Calculated properties

hexagonal Al2C (space group P63/mmc) by HSE06 hybrid DFT (remark: without LO-TO splitting) => highest phonon wavenumber at q = 0 (without LO–TO splitting) 695 cm^-1
Mg2LaZn3 (space group P6/mmm) by GGA-PBEsol (remark: without LO-TO splitting) => highest phonon wavenumber at q = 0 (without LO–TO splitting) 296 cm^-1
trigonal SnBi4S7 (space group P-3m1), uniaxially strained by +1.2% along [11-20] by r²SCAN+rVV10 (remark: without LO-TO splitting) => highest phonon wavenumber at q = 0 (without LO–TO splitting) 263 cm^-1
rhombohedral TiSnPtS6 (space group R3), at p = 4 GPa by r²SCAN+D3(BJ) (remark: without LO-TO splitting) => highest phonon wavenumber at q = 0 (without LO–TO splitting) 347 cm^-1